Simulation summary

formula, space group, case, method, remark, result
RuSO4, Cmcm, -, r²SCAN, -, computed VBM–CBM gap 1.12 eV
(010) Zr₂RhPt₇ surface, Cmmm, -, r²SCAN, -, E_surf 1.71 J/m2
GeWO₅, P4/n, -, r²SCAN, -, heat of formation -2.05 eV atom⁻¹
SbSi₃N₃, P6₃mc, -, HSE06, -, computed smallest direct gap 2.68 eV; computed band gap with SOC 2.38 eV; volumetric mass density 3.94 g/cm^3; energy relative to competing phases 365 meV atom⁻¹
Zn₂Mn₃O₈, P6₃mc, -, "HSE06 (on a learned potential's structures, which DFT didn't relax again where its forces were small, with any size correction from that potential's own relaxations, and in HSE06's lattice)", -, Em(V_O) for 3D percolation (HSE06) 2.25 eV
La₃MgAlO₇, P6₃, -, r2SCAN+U, -, shear modulus G 58 GPa; Young's modulus (Y) 149 GPa
Sr8SiBi2Te3, C2, -, HSE06, -, computed smallest direct gap 1.49 eV; computed band gap with SOC 1.31 eV
CsMo₃₅Sb₁₄P₂₈, P6̄, -, r2SCAN+rVV10, -, volume per atom 19.1 Å³/atom
BiCuS, Pnma, -, r²SCAN, -, volumetric mass density 7.06 g/cm^3; energy relative to competing phases 75 meV atom⁻¹; atomisation energy per atom 3.21 eV atom⁻¹; electronic DOS g(EF) 0.03 per eV per atom
Ca₄LaCu₄O₈Cl₂, I4/mmm, -, r2SCAN+rVV10, -, bulk modulus B0 104 GPa
(111) pseudocubic Si₃P₄ surface, P4̄3m, -, r²SCAN, may be polar, E_surf 0.96 J/m2
Ti4TaN5, I4/m, -, r²SCAN, -, bulk modulus B0 307 GPa
(As4S4)(S8)4, C222, -, HSE06, -, computed smallest direct gap 2.78 eV
ScAl3O6, R3, (2-1-16) surface, r²SCAN, -, E_surf 1.84 J/m2
DyRuSi₂, P2₁/m, neutral vacancy on the Dy sublattice, r²SCAN, 4f moments left out, change in total cell magnetization due to one vacancy 0.00 μB
AgNb2Se4, Cmcm, -, HSE06, -, computed smallest direct gap 0.40 eV